DFT (r2SCAN) gives Ni<sub>12</sub>Si<sub>12</sub>Ta<sub>76</sub> amorphous alloy (remark: a learned potential made the glass; this method failed its lab check) a κ<sub>tot</sub> at 600 K of 9.52 W/(m K).
DFT (r2SCAN) predicts that Al<sub>25</sub>Nb<sub>9</sub>Ni<sub>61</sub>Ta<sub>5</sub> amorphous alloy (remark: a learned potential made the glass; some cells are partly ordered; this method failed its lab check) has a κ<sub>tot</sub> at 600 K of 10.0 W/(m K).
DFT (r2SCAN) predicts that Mo<sub>24</sub>W<sub>76</sub> amorphous alloy (remark: a learned potential made the glass; some cells are partly ordered; this method failed its lab check) has a κ<sub>tot</sub> at 600 K of 12.7 W/(m K).
DFT (r2SCAN) gives a-W<sub>0.5</sub>B<sub>0.4</sub>Si<sub>0.1</sub> (remark: a learned potential made the glass; this method failed its lab check) a κ<sub>tot</sub> at 600 K of 8.69 W/(m K).